Computed values

Formula, Case, Functional, Remark, O 1s XPS binding energy shift (initial-state approximation) referenced to the mean of all O sites in the defect-free film [eV], Initial-state O 1s core-level binding energy shift relative to the same atom in the defect-free structure [eV]
non-crystalline InGaZnO4, "O atom (bonded to 1 In, 1 Ga and 1 Zn; 3.11 Å from the defect) at an O vacancy holding two H (charge +2; as one H on metal and a hydroxyl; the missing O was bonded to 3 In; nearest metals In at 2.0 Å, In at 2.1 Å, In at 2.3 Å, Zn at 3.1 Å and In at 3.2 Å)", r2SCAN meta-GGA, "not checked against measurements; a learned potential made the glass; without the cell's charged background, about 0.2 eV higher per unit of positive charge; with the core hole its sign may differ", -0.24, -0.05